Simulation summary

PBEsol + Boltzmann transport with a constant mean free path run on hexagonal YMgAg (space group P-62m), r2SCAN-relaxed structure (remark: the same calculation in r2SCAN missed its lab check; so anisotropic that a polycrystal's value can lie far from the mean) finished: Hall carrier concentration n_H at 295 K (from the magnitude of the mean R_H) = 1.27 ×10²² cm⁻³, Hall mobility at 295 K normalized to a 1 nm mean free path = 3.07 cm2/V·s
transition-state theory on rev-vdW-DF2//r2SCAN+rVV10 run on OH-terminated a-MoO3 (4.1 OH/nm²) as a model for molybdenum native oxide, reaction Ru(C6H6)(chd) → Ru(C6H6)* + chd (Ru(C6H6)(chd) = (benzene)(1,3-cyclohexadiene)ruthenium), 10 Pa gas pressure, 1.46 nm² cell (remark: this method missed its lab check on sticking probabilities; a lower path may exist; an upper limit; from a constrained structure, not a true saddle; one patch of a glass that a learned potential made; with estimated vibrations) finished: lg(r_net / s⁻¹) per site, competing pathways excluded, T = 150 °C = -7.1, lg(r_net / s⁻¹) per site, competing pathways excluded, T = 250 °C = -5.1, lg(r_net / s⁻¹) per site, competing pathways excluded, T = 350 °C = -4.6, lg(r_net / s⁻¹) per site, competing pathways excluded, T = 450 °C = -4.2
LAK + Boltzmann transport with a constant mean free path run on tetragonal CaCo2Si2 (space group I4/mmm), r2SCAN-relaxed structure (remark: the same calculation in r2SCAN missed its lab check) finished: low-field Hall coefficient R_0 for H ∥ a at T = 295 K = 1.86 ×10⁻¹⁰ m³/C, ordinary part of the weak-field Hall coefficient at 295 K for H//c (R_H < 0 if electron-like) = -2.19 ×10⁻¹⁰ m³/C, 295 K ordinary Hall coeff. (low field, avg. over directions, − for electrons, + for holes) = 0.512 ×10⁻¹⁰ m³/C
DD-RSH-CAM run on tetragonal GeSi3 (space group P-4m2), substitutional Ir impurity at the Ge site (Ir_{Ge}), chemically ordered alloy (remark: this method missed its lab check) finished: most positive stable charge state = 1 e, lowest thermodynamically stable charge state = -1 e
r2SCAN+rVV10//rev-vdW-DF2 run on CH3N* ⟶ CH3* + N* at the Si-terminated (011) facet of RhSi (MnP structure type, lattice constants b < a < c) (remark: not checked against measurements) finished: energy of reaction with all species adsorbed separately = -0.07 eV
RPBE//rev-vdW-DF2 run on the reaction Co(CH2CCH2)* → Co* + CH2CCH2* on Co(0001) (remark: the program warned about an electronic state) finished: transition-state energy relative to the adsorbed reactant = 0.34 eV
r2SCAN+rVV10 run on clean 2×1-reconstructed Si(001) surface, band of the Ge-H stretch of GeH bonded to three Si (one mode per cell) at the reacting site after the step PH3(g) → PH2* + H* (at the two atoms of one dimer (bare Si and bare Ge)), slab model with a cell area of 2.4 nm² (remark: the product may have lower forms) finished: mean bond distance of the stretching bonds = 1.537 Å, Cartesian force constant of the bonded pair projected onto the bond axis = 15.3 eV/Å²
r2SCAN+rVV10 run on amorphous Si3N4 with 4.3×10¹⁴ cm⁻² NH2 and 4.3×10¹⁴ cm⁻² NH, MoOF4 adsorbed, 1.16 nm² periodic slab model (remark: an electron probably moves on adsorption; one patch of a glass that a learned potential made; the slab has a lower form) finished: shortest Mo–N distance between the molecule and the surface (Mo in the molecule, N in the surface) = 2.41 Å, shortest F–H distance between the molecule and the surface (F in the molecule, H in the surface) = 2.14 Å, adsorbate net charge from Bader analysis = -0.18 e